DFT results

HSE06 predicts that a nitrogen interstitial defect in α-Al$_2$O$_3$ (charge +2, spin 1/2, about C1 symmetry, nucleus: Al with 6 O at 1.84 to 2.03 Å, 2.6 Å from the atom with the most spin) (remark: a lower, rearranged state exists; the isotropic part lacks core polarization) has a ²⁷Al principal hyperfine constant A$_{ii}$ (smallest in magnitude) of 15.8 MHz, an intermediate-magnitude principal value of the ²⁷Al hyperfine tensor of 16.1 MHz and a principal ²⁷Al hyperfine coupling of largest magnitude of 21.3 MHz.
scalar-relativistic r2SCAN gives a pair of neutral N and Ca atoms in vacuum (lowest-energy electronic solution found) an ε$_{HOMO}$(R = 0.35 Å) of -4.19 eV, an ε$_{HOMO}$(R = 0.4 Å) of -3.27 eV, an ε$_{HOMO}$(R = 0.45 Å) of -1.78 eV, an ε$_{HOMO}$(R = 0.6 Å) of -2.46 eV, an ε$_{HOMO}$(R = 0.7 Å) of -2.40 eV and an ε$_{HOMO}$(R = 0.8 Å) of -2.32 eV.
ωB97M-V/SMD//B3LYP-D4 predicts that the second transition state in the aqueous cleavage of the Si-O bond of Si(NH2)(OH)2-OSiH3 (a cluster model of silicon oxynitride) by water (3 further explicit waters, in pure water, associative path; at this point: Si-O breaks) has a Wiberg bond index of the Si–O bond to the leaving group of 0.11, an intrinsic atomic orbital partial charge on the central silicon atom of 1.91 e and an IAO partial charge of the leaving oxygen atom of -1.04 e.
HSE06 on r2SCAN geometries predicts that a Ga atom (bonded to 4 O at 1.81 to 1.90 Å) in low-density a-InGaZnO$_4$ (ρ = 5.24 g/cm³) (quenched sample no. 1, free of defects) (remark: such values missed their lab check; a learned potential made the glass) has a C_Q (e²qQ/h) of ⁷¹Ga of 30.1 MHz.
HSE06 predicts that Al on C's site in 4H-SiC (P63mc) (in its lowest form at each charge) (remark: the same atoms are lower as another defect; not checked against measurements) has a variation in defect formation energy with Fermi level at the top of the valence band, charge state -1, isotropic volume change of -1.5% of 434 meV, a variation in defect formation energy with Fermi level at the top of the valence band, charge state -1, isotropic volume change of +1.5% of -426 meV, a strain-induced shift in formation energy under -2% in-plane biaxial strain on (001), q = -1, E$_F$ = E$_{VBM}$ of 923 meV, a strain-induced shift in formation energy under +2% in-plane biaxial strain on (001), q = -1, E$_F$ = E$_{VBM}$ of -1090 meV, an E$_{form}$(ε = -1%) − E$_{form}$(ε = 0), uniaxial σ ∥ [100], q = -1, E$_F$ = E$_V$, lowest-energy orientation of 128 meV and an E$_{form}$(ε = +1%) − E$_{form}$(ε = 0), uniaxial σ ∥ [100], q = -1, E$_F$ = E$_V$, lowest-energy orientation of -238 meV.
HSE06 predicts that the (021) twin boundary in monoclinic HfO2 (remark: from thin grains and few k-points, so it can be tenths of an eV off) has a computed E$_{gap}$ of 5.76 eV, a highest occupied level relative to the bulk valence band maximum of -0.12 eV and a lowest empty level relative to the bottom of the bulk conduction band of -0.06 eV.
ωB97M-V with measured sublimation enthalpies gives conversion of one Mo(PF$_3$)$_6$(g) with 6 N$_2$O(g) to Mo(s), releasing 6 POF$_3$(g) and 6 N$_2$(g) (remark: this method missed its lab check) a ΔH$_{rxn}$(298 K) of -20.66 eV.
r2SCAN + Landauer transport predicts that Ti at the (10-12)[1-210] symmetric tilt grain boundary in hcp Ru (substituting for Ru, 1.46 solute atoms per nm²) (remark: this method missed its lab check on pure metals' clean boundaries; may not be converged) has an increase in resistance-area product over the clean boundary of 0.018 fΩ m², a specific resistance of 0.562 fΩ m², a 1 − T̄ (T̄ = mean electron transmission probability) of 49.5 % and a ballistic Landauer conductance per unit area of 0.8804 ×10¹⁵ S/m².